DFT results

r2SCAN meta-GGA run on HZO (HfZrO4) (Pc), pair made of a vacancy on the O sublattice and Hf-site Ga, polar orthorhombic phase, alternating Hf/Zr (001) layers, charge state +1, O site coordinated by 2 Hf (2.04–2.14 Å) and 1 Zr (2.17 Å) finished: Bader charge on a single O atom at 3.7 Å from the defect centre = -1.32 e, mean Bader charge per atom for 2 O atoms lying 4.0 Å from the defect center = -1.32 e, Bader charge on a single O atom at 5.0 Å from the defect centre = -1.31 e
r2SCAN meta-GGA run on aluminum nitride (AlN), Al-site Mn finished: μ_Mn in the PAW sphere at defect charge state q = 0 = 3.58 μ_B, μ_Mn in the PAW sphere at defect charge state q = -1 = 4.27 μ_B
ωB97M-V/C-PCM//B3LYP-D4 with no outer waters run on reaction [Ru(HO2)2(H2O)4]⁺ + HO2⁻ ⇌ [Ru(HO2)3(H2O)3] + H2O in water, ligand, in any protonation state: peroxide (remark: the same calculation in ωB97M-V/SMD missed its lab check) finished: lg K for complex formation at 25 °C = 21.6
TASK run on an O vacancy with added N near the interface of amorphous SiO2 on amorphous InGaZnO4 (model 2), 3.2 Å into the amorphous InGaZnO4 from interface 1 (remark: one site in one model; a metastable level in HSE06; the same calculation in HSE06 missed its lab check) finished: defect level (+1/0) above EV of a-InGaZnO4 = 0.21 eV, defect level (0/-1) above EV of a-InGaZnO4 = 0.08 eV
rev-vdW-DF2//r²SCAN+rVV10 run on clean AlN (10-10) facet, reaction Zn (adatom) + Al (top layer) → Zn (top layer) + Al (adatom) (an adatom's exchange into the top layer), 1.23 nm² simulation cell (remark: not checked against measurements) finished: activation energy barrier (Ea) = 2.26 eV, backward reaction barrier = 0.65 eV
LAK on r²SCAN geometries run on low-density amorphous InGaZnO4 (4.75 g/cm³), In atom (neighbours O at 2.07, 2.08, 2.12, 2.17 and 2.22 Å; nearest metal Ga at 2.84 Å; 5.06 Å from the defect) at an O vacancy (charge +1; the missing O was bonded to 1 In and 2 Ga; nearest metals In at 1.7 Å, Ga at 1.8 Å, Ga at 2.3 Å, Ga at 3.2 Å and Ga at 3.6 Å) (remark: a learned potential made the glass; this form is never the stable one in HSE06) finished: s contribution to the local spin moment in the PAW sphere = 0.010 electrons, p-orbital spin population in the atom's PAW sphere = 0.006 electrons, l = 2 spin population in the atom's PAW augmentation sphere = 0.001 electrons
r²SCAN+rVV10 run on amorphous CaMgSi2O6, reaction Si-O + H2O → Si-OH + H-O of one molecule with one Si-O bond, at one 1.62 Å bond picked as typical, with the attacked Si bonded to 4 O, and the leaving O to 1 Si and 2 Ca at angles of 94° and 108° to the bond, with the molecule beside it, before it reacts (remark: a learned potential made the glass; other bonds change too) finished: Si–O distance (attacked atom to leaving atom) = 1.61 Å, Si(attacked)–O(molecule) distance = 3.30 Å, distance between the attacking molecule's oxygen and the transferring hydrogen = 0.97 Å, distance between the leaving O and the transferred H = 3.70 Å
B2GP-PLYP-D3(BJ)//ωB97X-D3(BJ) run on electron-impact ion-pair formation from gas-phase RhOF giving RhF⁺ and O⁻ (remark: not checked against measurements) finished: 0 K thermochemical threshold energy = 12.12 eV
rev-vdW-DF2 run on reaction H2* → 2 H* on Ir(111) precovered with 2.5 (MeCp) per nm², periodic surface cell of 1.61 square nanometres (remark: the saddle is mainly another motion than the bond's breaking) finished: hydrogen–hydrogen distance in the transition structure (bond being broken) = 0.78 Å, modulus of the imaginary harmonic frequency of the transition structure on a rigid slab = 451 cm^-1, net Bader charge of the adsorbate at the transition state = -0.01 e, zero-point energy correction to the forward activation energy = 0.03 eV
GGA-PBEsol run on Al3Nb (I4/mmm), Ti on Al's site, the 2b Al site, D022 structure (remark: not checked against measurements) finished: formation energy relative to the most stable Ti site in the extreme Al-rich limit, where a native defect has zero formation energy = 3.17 eV, formation energy relative to the most stable Ti site in the extreme Nb-rich limit, where a native defect has zero formation energy = 0.00 eV, ΔEf relative to the most stable Ti site (midpoint chemical potentials) = 1.12 eV
ωB97M-V//ωB97X-D3(BJ) run on gaseous SnFCl2, name: dichlorofluorotin (remark: not checked against measurements) finished: vertical IP = 10.05 eV, adiabatic IP = 9.05 eV, electron affinity at the fixed neutral geometry = 3.35 eV, electron affinity (adiabatic) = 4.10 eV, vertical detachment energy of the anion = 4.58 eV
HSE06 on r²SCAN geometries run on Ga-site-doped GaN (P63mc, [Ge]/([Ge]+[Ga]) = 6.25%, N_Ge = 2.7×10²¹ cm⁻³), periodic dopants in charge state q = 0, undoped lattice parameters from r2SCAN, w/o SOC (remark: this method missed its lab check) finished: Moss–Burstein shift from rigid-band filling of the pure host to the same electron concentration = 2.235 eV, rigid-band conductivity effective mass of the pure host at the same free-electron density = 0.613 m_0, ħω_p (unscreened, undoped host in the RBA, equal electron density) = 2.49 eV
GGA-PBEsol run on α-cristobalite SiO2(101) with a single-silanol density of 4.9 nm⁻², band of the umbrella of SiH3 bonded to O (one mode per cell) at the reacting site before the step O-SiH3* + H2O → O-SiH2(OH)* + H2 (earlier: SiH3(NiPr2) binds at O-H and loses NiPr2 as HNiPr2), slab model with a cell area of 1.6 nm² (remark: not checked against measurements; rough, from few k-points) finished: sum of the two in-plane components of the infrared intensity per cell = 33 km/mol
ωB97M-V/SMD//B3LYP-D4 run on breaking in water of the tungsten–oxygen bond of WO2(OH)-OWO2OH, a cluster mimicking WO3, by NH2OH binding through its own oxygen, 3 added explicit waters, c(etchant) = 1 mol/L, via initial addition of the new group to the metal (remark: this method missed its lab check; rough, as its top isn't a saddle; B3LYP-D4 and ωB97M-V disagree, so the saddle may be misplaced; the metal has fewer neighbors than in many solids, so may react far more easily than its film; the metal may hold too few waters; ωB97M-V's barriers on metals are below measured ones; forms with a further bridge, which can be much lower, were left out) finished: ΔG‡ component at 25 °C from the electronic energy in vacuum = 15.9 kJ mol⁻¹, continuum solvation correction ΔΔG_solv to the free-energy barrier at 25 °C = 62.1 kJ mol⁻¹, zero-point correction to the Gibbs free energy barrier at 25 °C = -3.7 kJ mol⁻¹, finite-temperature enthalpy correction to the Gibbs free energy barrier (without ZPVE) at 25 °C = -1.5 kJ mol⁻¹, −TΔS‡ at 25 °C = -0.3 kJ mol⁻¹
HSE06 hybrid DFT run on MgO (Fm-3m), vacancy of Mg, charge 0, spin 1, about D4h symmetry, nucleus: Mg with 6 O at 2.04 to 2.14 Å, 2.14 Å from the atom with the most spin, mean of 8 alike (remark: HSE06, which gave the structure, may spread the hole too far) finished: e²qQ/h for ²⁵Mg = 3.53 MHz, electric field gradient asymmetry parameter = 0.55, N↑ − N↓ in the atom's Voronoi cell = -0.005 electrons, atomic s spin population ρs (PAW sphere) = -0.001 electrons, p-orbital spin population in the atom's PAW sphere = -0.001 electrons, d contribution to the site's PAW-sphere spin magnetisation = -0.001 electrons
RPBE on rescaled rev-vdW-DF2 geometries run on P in place of one Ir atom 4.4 Å below the Al/Ir-terminated IrAl(110) surface (remark: the same calculation in rev-vdW-DF2 missed its lab check on pure metals) finished: substitutional impurity formation energy (μ_P set by gaseous PH3 minus 3/2 H2, μ_Ir by bulk solid Ir) = 3.32 eV